Simulation summary

When Al2Pd9Te in P4/mmm is calculated with r2SCAN, the interband ε2 averaged over 800–2500 nm is 45.

We ran r2SCAN on F22O2SnZr6 in P63mc and found that its electron DOS mass mde is 24 m_e, its conduction band effective density of states Nc at room temperature is 2.9e+21 cm^-3, its CB1–CB2 separation is 0.00 eV, its hole mass is 21 m_e, its hole DOS effective mass is 20 m_e and its effective valence band density of states (300 K) is 2.3e+21 cm^-3.

We ran r2SCAN on SrCu2SiS4 in I-42m and found that its me* is 0.48 m_e.

We ran r2SCAN+rVV10 on AsY2 in Pnma and found that its imaginary part of the dielectric constant due to interband transitions at 3 eV is 11 and its imaginary part of the dielectric constant due to interband transitions at 5 eV is 8.2.

When HfCoAl in P-62m is calculated with r2SCAN, the Fermi-level density of states g(EF) in the presence of SOC is 0.56 per eV per atom and the cohesive energy including spin-orbit coupling is 5.27 eV/atom.

We ran HSE06 on BiCl2KO4S in P212121 and found that its theoretical bandgap energy is 5.32 eV.

We ran r2SCAN+rVV10 shifted to the HSE06 gap on Bi2Cs2NaTl in Ibam and found that its refractive index along the a axis at 589 nm is 3.10, its refractive index nb at 589 nm is 3.12 and its nc(589 nm) is 2.54.

When MgO8PbS2 in C2/m is calculated with r2SCAN shifted to the HSE06 gap + SOC, the direct absorption onset at α = 1 μm⁻¹ is 5.58 eV, the theoretical excess of the optical onset over the energy gap is 0.15 eV, the direct absorption onset at α = 10 μm⁻¹ is 5.70 eV, the coefficient of direct absorption for 589 nm light is 0.00 per μm and the theoretical maximum power conversion efficiency of a 0.5 μm thick solar cell from direct absorption is 0.0 %.